DFT results

- amorphous SiO2 sandwiched between Ru(0001) electrodes with 1.1 additional O atoms/nm², model's 18 Ru atoms bonded to nine Ru in the electrode in a stack: PBEsol on r2SCAN geometries (remark: atoms' shifts narrowly missed their lab check; one small model of the interface) avg. Ru 3d ΔBE (initial state, vs. electrode-interior avg.) -0.28 eV, Ru 3d ΔBE (initial state, min) vs. the electrode-interior average -0.33 eV, highest ruthenium 3d core-level binding-energy shift (initial state) from the average over the interior of the electrode -0.20 eV
- amorphous HfO2 between Ru(0001) electrodes, model's 4 Ru atoms bonded to nine Ru in the electrode in a stack: PBEsol on r2SCAN geometries (remark: atoms' shifts narrowly missed their lab check; one small model of the interface; the stack has a lower, rebuilt form) avg. Ru 3d ΔBE (initial state, vs. electrode-interior avg.) -0.28 eV, Ru 3d ΔBE (initial state, min) vs. the electrode-interior average -0.32 eV, highest ruthenium 3d core-level binding-energy shift (initial state) from the average over the interior of the electrode -0.26 eV